Calculated properties

r2SCAN run on Sn at the bcc Mo Σ13 (431)[-111] symmetric tilt boundary, Mo substitutional site, 2.3 Å off the boundary plane, 1 solute/1.01 nm² (remark: this method missed its lab check) finished: solute segregation energy, referenced to a substitutional site in bulk Mo (negative values favour segregation) = -0.22 eV